Simulation summary

Within MACE-MPA-0 (machine-learned potential), tetragonal Hf4CuGa [I422, tetragonal] is found to have an elastic constant C44 of 49.70 GPa, a Poisson's ratio (Hill average) of 0.352, a longitudinal speed of sound in a polycrystal of 3.717 km/s, a transverse speed of sound in a polycrystal of 1.775 km/s and an elastic Debye temperature of 222.0 K.
rhombohedral CaLa2SnO6 [R3, rhombohedral] was studied in MACE-MPA-0 (machine-learned potential), where its elastic constant C44 equals 51.61 GPa, its Poisson's ratio (Hill average) equals 0.279, its longitudinal speed of sound in a polycrystal equals 5.341 km/s, its transverse speed of sound in a polycrystal equals 2.960 km/s and its elastic Debye temperature equals 396.1 K.
trigonal Cd3Zn5S6Se2 [P3m1, trigonal] was studied in Stillinger-Weber (force field), where its elastic constant C44 equals 30.92 GPa, its Poisson's ratio (Hill average) equals 0.303, its longitudinal speed of sound in a polycrystal equals 5.144 km/s, its transverse speed of sound in a polycrystal equals 2.733 km/s and its elastic Debye temperature equals 323.3 K.
cubic TaPtIn [F-43m, cubic] was studied in DFT (PBEsol), where its elastic constant C44 equals 80.74 GPa, its Poisson's ratio (Hill average) equals 0.322, its longitudinal speed of sound in a polycrystal equals 4.448 km/s, its transverse speed of sound in a polycrystal equals 2.278 km/s and its elastic Debye temperature equals 280.9 K.
tetragonal V5RuSi2 [P-4m2, tetragonal] was studied in PET-OMAD-S (machine-learned potential), where its elastic constant C44 equals 105.5 GPa, its Poisson's ratio (Hill average) equals 0.259, its longitudinal speed of sound in a polycrystal equals 7.315 km/s, its transverse speed of sound in a polycrystal equals 4.171 km/s and its elastic Debye temperature equals 593.9 K.
rhombohedral RbNaLiAs [R3m, rhombohedral] was studied in PET-OMat-S (machine-learned potential), where its elastic constant C44 equals 3.12 GPa, its Poisson's ratio (Hill average) equals 0.279, its longitudinal speed of sound in a polycrystal equals 3.066 km/s, its transverse speed of sound in a polycrystal equals 1.697 km/s and its elastic Debye temperature equals 178.8 K.
trigonal Zn6S3Se2Te [P3m1, trigonal] was studied in MACE-MPA-0 (machine-learned potential), where its elastic constant C44 equals 21.00 GPa, its Poisson's ratio (Hill average) equals 0.309, its longitudinal speed of sound in a polycrystal equals 4.382 km/s, its transverse speed of sound in a polycrystal equals 2.305 km/s and its elastic Debye temperature equals 270.4 K.
Within PET-OMat-S (machine-learned potential), Sc5Co4Pt [P4/mmm] is found to have an elastic constant C44 of 53.40 GPa, a Poisson's ratio (Hill average) of 0.325, a longitudinal speed of sound in a polycrystal of 5.080 km/s, a transverse speed of sound in a polycrystal of 2.589 km/s and an elastic Debye temperature of 344.1 K.
tetragonal Ca6AgAuGa4 [I4/mmm, tetragonal] was studied in PET-OMat-S (machine-learned potential), where its elastic constant C44 equals 32.82 GPa, its Poisson's ratio (Hill average) equals 0.253, its longitudinal speed of sound in a polycrystal equals 3.911 km/s, its transverse speed of sound in a polycrystal equals 2.250 km/s and its elastic Debye temperature equals 255.0 K.
hexagonal Sc3Rh3Ge2Si [P-62m, hexagonal] was studied in MACE-MPA-0 (machine-learned potential), where its elastic constant C44 equals 86.98 GPa, its Poisson's ratio (Hill average) equals 0.293, its longitudinal speed of sound in a polycrystal equals 5.821 km/s, its transverse speed of sound in a polycrystal equals 3.148 km/s and its elastic Debye temperature equals 412.2 K.
trigonal ZnCd3At8 [P-3m1, trigonal] was studied in PET-MAD-S 1.6+D3(BJ) (machine-learned potential), where its elastic constant C44 equals 7.07 GPa, its highest zone-centre vibration of the computed cell equals 134.3 cm⁻¹, its energy of mixing from CdAt2 and ZnAt2 in the P-3m1 structure equals 3.224 meV/atom and its Poisson's ratio (Hill average) equals 0.298.
Within MACE-MPA-0 (machine-learned potential), Mg4ZnSSe4 [R3m] is found to have an elastic constant C44 of 16.14 GPa, a Poisson's ratio (Hill average) of 0.331, a longitudinal speed of sound in a polycrystal of 4.794 km/s, a transverse speed of sound in a polycrystal of 2.412 km/s and an elastic Debye temperature of 272.9 K.
tetragonal BaMgBiF [P4/nmm, tetragonal] was studied in PET-OMAD-S (machine-learned potential), where its elastic constant C44 equals 26.03 GPa, its Poisson's ratio (Hill average) equals 0.229, its longitudinal speed of sound in a polycrystal equals 3.321 km/s, its transverse speed of sound in a polycrystal equals 1.970 km/s and its elastic Debye temperature equals 218.5 K.
Within MACE-MPA-0 (machine-learned potential), rhombohedral Ca2ZnAl3 [R-3m, rhombohedral] is found to have an elastic constant C44 of 35.29 GPa, a Poisson's ratio (Hill average) of 0.214, a longitudinal speed of sound in a polycrystal of 5.962 km/s, a transverse speed of sound in a polycrystal of 3.596 km/s and an elastic Debye temperature of 430.2 K.
Within PET-OMAD-S (machine-learned potential), trigonal Al3PAsSb [P3m1, trigonal] is found to have an elastic constant C44 of 29.31 GPa, a Poisson's ratio (Hill average) of 0.288, a Vickers hardness (empirical estimate) of 4.808 GPa, a longitudinal speed of sound in a polycrystal of 5.470 km/s, a transverse speed of sound in a polycrystal of 2.987 km/s and an elastic Debye temperature of 344.1 K.
tetragonal In2Ga2AlP5 [I-4m2, tetragonal] was studied in GFN1-xTB (tight binding), where its elastic constant C44 equals 40.26 GPa, its Poisson's ratio (Hill average) equals 0.303, its Vickers hardness (empirical estimate) equals 4.912 GPa, its longitudinal speed of sound in a polycrystal equals 5.430 km/s, its transverse speed of sound in a polycrystal equals 2.887 km/s and its elastic Debye temperature equals 335.6 K.
cubic BaSrAuAs [F-43m, cubic] was studied in DFT-LDA, where its elastic constant C44 equals 22.11 GPa, its Poisson's ratio (Hill average) equals 0.277, its longitudinal speed of sound in a polycrystal equals 3.364 km/s, its transverse speed of sound in a polycrystal equals 1.870 km/s and its elastic Debye temperature equals 205.2 K.
Within MACE-MPA-0+D3(BJ) (machine-learned potential), BaZnOTe [P63mc] is found to have an elastic constant C44 of 24.68 GPa, a Poisson's ratio (Hill average) of 0.299, a longitudinal speed of sound in a polycrystal of 3.751 km/s, a transverse speed of sound in a polycrystal of 2.010 km/s and an elastic Debye temperature of 227.3 K.
Within EAM (force field), trigonal Pt2Fe7 [P-31m, trigonal] (remark: doubtful: the cell is unstable against strain in DFT) is found to have an elastic constant C44 of 33.10 GPa, a Poisson's ratio (Hill average) of 0.395, a longitudinal speed of sound in a polycrystal of 3.958 km/s, a transverse speed of sound in a polycrystal of 1.649 km/s and an elastic Debye temperature of 243.2 K.
Within MACE-MPA-0 (machine-learned potential), rhombohedral Mg3Ga2O6 [R3m, rhombohedral] is found to have an elastic constant C44 of 49.86 GPa, a Poisson's ratio (Hill average) of 0.356, a longitudinal speed of sound in a polycrystal of 7.104 km/s, a transverse speed of sound in a polycrystal of 3.358 km/s and an elastic Debye temperature of 498.2 K.
tetragonal FrRbNa2OBr2 [I4mm, tetragonal] was studied in DFT (PBEsol), where its elastic constant C44 equals 2.26 GPa, its highest zone-centre vibration of the computed cell equals 300.5 cm⁻¹ and its Poisson's ratio (Hill average) equals 0.294.
tetragonal K2MgI4 [I4/mmm, tetragonal] was studied in PET-MAD-S 1.6 (machine-learned potential), where its elastic constant C44 equals 4.69 GPa, its Poisson's ratio (Hill average) equals 0.295, its longitudinal speed of sound in a polycrystal equals 2.601 km/s, its transverse speed of sound in a polycrystal equals 1.402 km/s and its elastic Debye temperature equals 133.9 K.
tetragonal AgZn2AlO4 [I-42m, tetragonal] was studied in SevenNet-0 (machine-learned potential), where its elastic constant C44 equals 43.33 GPa, its Poisson's ratio (Hill average) equals 0.377, its longitudinal speed of sound in a polycrystal equals 5.498 km/s, its transverse speed of sound in a polycrystal equals 2.446 km/s and its elastic Debye temperature equals 351.9 K.
Hg3S2Te [P3m1] was studied in DFT (PBEsol), where its elastic constant C44 equals 11.24 GPa, its Poisson's ratio (Hill average) equals 0.378, its longitudinal speed of sound in a polycrystal equals 2.984 km/s, its transverse speed of sound in a polycrystal equals 1.320 km/s and its elastic Debye temperature equals 145.7 K.